Simulation summary

At the HSE06+D3 level, Hf3Zr2S8Te2 [Cm] shows a calculated electronic band gap of 0.53 eV.
According to r2SCAN meta-GGA, the Y5Bi4S (001) surface [I4/m] (9.2 Å thin film) has a γ_surf of 0.51 J/m2.
At the DFT (PBEsol) level, Cd incorporated on the Sn sublattice (4-fold site) in Ca2Pt4ZnSn3 [C222] (1/9 substitution) (remark: doubtful: the cells may differ in a second way, such as a distortion that only some of them made, so their differences needn't come from the stated change) shows a ΔV/V (per-atom volumes) of -1.162 %.
According to vdW-DF-C09, NaLiMnIBr3 [P1] (remark: doubtful: it includes the strain energy of another functional's geometry) has an energy of mixing ΔE_mix (reference states: NaLiMnI4 and NaLiMnBr4, both in space group I-4) of -7.418 meV atom⁻¹.
At the HISS+SOC level, the (11-20) surface of LiNbO2 [R3m] (10.1 Å film) shows a valence band maximum below the vacuum level of 3.48 eV.
At the WC level, the CaPtGa2 (010) surface [Cmcm] (15.1 Å thin film) shows a density of states within about 0.2 eV of the Fermi energy of 0.527 states/eV per atom.
According to HSEsol, Pb2Cd2SnSe5 [R-3m] has a calculated direct gap E_g,dir of 0.848 eV.
According to r2SCAN+D3(BJ), the beta-PtO2 (100) surface (8.9 Å thin film) has an electron work function of 6.84 eV.
At the HSE06 hybrid DFT level, an isolated sheet of AuCoF6 [P-1] (N = 3 layers) shows an electron affinity χ of 6.97 eV.
According to r2SCAN+rVV10, Ti incorporated on the In sublattice (3-fold site) in In3Se4 [R-3m] (1/12 substitution) (remark: doubtful) has a substitution energy of -1.06 eV.
According to DFT-LDA, the PtAl3 (110) surface [Pnma] (7.6 Å thin film) has a calculated electronic band gap of 0.00 eV.
According to r2SCAN meta-GGA, TiIr2Ga [P4/mmm] has a cell length a of 4.080 Å and a c lattice constant of 3.451 Å.
According to r2SCAN meta-GGA, Ti incorporated on the Y sublattice (site 2 of 2) in La3Y2ScO9 [Cm] (1/4 substitution) has a total magnetic moment per cell of 1 Bohr magnetons and a maximum local spin moment of 0.445 Bohr magnetons.
At the MACE-MPA-0 (machine-learned potential) level, Y3ScGa2Se6 [Cm] shows a V/N of 24.6 Å^3/atom.
At the PET-MAD-S 1.6 (machine-learned potential) level, a neutral Y monovacancy (14-fold site) in Mg3Y4Ir [P4/mmm] (32-atom cell, μ_i = μ_i(pure element)) shows a ΔE_f of 1.64 eV.
According to r2SCAN meta-GGA, ScCoTiSi2 [C2/m] has a shortest nearest-neighbor distance of 2.219 Å.
According to r2SCAN meta-GGA, a neutral Y monovacancy in YPd4P2 [P4_2/mnm] (28-atom supercell) has a density of states within about 0.4 eV of the Fermi energy of 0.547 states/eV per atom.
According to HSE06 hybrid DFT, a neutral C vacancy (site 2 of 6) in Ta3MoSi2C6 [P3m1] (48-atom cell) has a density of states within about 0.4 eV of the Fermi energy of 0.331 states/eV per atom.
According to r2SCAN meta-GGA, the (100) surface of Sr3Ga4 [Immm] (8.6 Å film) has a mean nearest-neighbour (NN) spacing of 2.833 Å, a film thickness (nucleus to nucleus) of 6.654 Å and a shortest nearest-neighbor distance of 2.431 Å.
At the MS0 level, HfRhSi [Pnma] shows a density of states within about 0.4 eV of the Fermi energy of 0.581 states/eV per atom.
At the HSE06 hybrid DFT level, the Sr2SnO2S2 (010) surface [C2/m] (7.6 Å thin film) shows a mean nearest-neighbour (NN) spacing of 2.223 Å, a film thickness (nucleus to nucleus) of 6.085 Å and a shortest nearest-neighbor distance of 1.938 Å.
At the DFT (PBEsol) level, the Co3AgCu3 (11-20) surface [R3m] (5.1 Å thin film) shows a γ_surf of 1.93 J/m2.
According to r2SCAN+D3(BJ), an isolated sheet of ZnBi2F12 [P-1] (1 ML) has a cleaving energy of 0.28 J/m2.
According to SevenNet-0 (machine-learned potential), the ZrPdNiSn (110) surface [F-43m] (4.5 Å thin film) has a γ_surf of 0.99 J/m2.
At the DFT-LDA level, Br incorporated on the Se sublattice (site 2 of 3) in Rb2Sb2SSe3 [P1] (1/12 substitution) (remark: doubtful: it includes the strain energy of another functional's geometry) shows a substitution energy of -0.71 eV.
According to r2SCAN meta-GGA, Ir substituting for Cu in CaCuO2 [P4/mmm] (1 in 8) has a density of states within about 0.4 eV of the Fermi energy of 0.139 states/eV per atom, a DOS spin polarization near E_F of -55.87 % and a total magnetic moment per cell of 2.105 Bohr magnetons.
At the optPBE-vdW level, CoSi4 [P3_121] shows a density of states within about 0.4 eV of the Fermi energy of 0.228 states/eV per atom.
According to DFT (PBEsol), the Hf2Ti2C3N (11-20) surface [R-3m] (7.9 Å thin film) has an electron work function of 3.71 eV.
According to r2SCAN+SOC, a neutral V-on-Ga antisite (site 2 of 2) in V12Ga3Sn [Pmmm] (32-atom cell) has a density of states within about 0.4 eV of the Fermi energy of 1.211 states/eV per atom.
At the PET-OMAD-S (machine-learned potential) level, TiRh4Al5 [P4/mmm] shows a V/N of 13.7 Å^3/atom.
According to r2SCAN+SOC, the Ti4NbGa3 (100) surface [I4/mmm] (10.9 Å thin film) has a density of states within about 0.2 eV of the Fermi energy of 0.779 states/eV per atom.
Measurements on undoped C (diamond, Fd-3m) find a band gap of 5.5 eV (300 K). At the HSE06 hybrid DFT level, a Cl substitutional in cubic diamond (C) (1/54 substitution) shows a calculated largest spacing between adjacent energy levels near the Fermi level of 2.263 eV and a calculated energy gap between occupied and unoccupied states of 0.000 eV.